Calculated properties

| Compound | Space group | Theory | Harmonic mean of the directional hole effective masses [mₑ] | GH [GPa] | E_VRH [GPa] | Elastic stiffness coefficient c11 [GPa] | Elastic stiffness coefficient c12 [GPa] |
|---|---|---|---|---|---|---|---|
| rhombohedral Al₂GaInO₆ | R3, no. 146 | DFT (PBEsol) | 1.782 | 99.91 | 258.4 | 382.7 | 159.9 |